Calculated properties

Task: estimate the DFT (r2SCAN) result for SnO2 (P321).
Answer: heat of formation -1.81 eV atom⁻¹
When SnO2 (tetragonal, P42/mnm) is measured, the formation enthalpy is -577.63 kJ/mol (298 K).

Q: What does r2SCAN-L give for hexagonal Cu12Ga3Ni (#194)?
A: The atomic volume is 12.1 Å3/atom.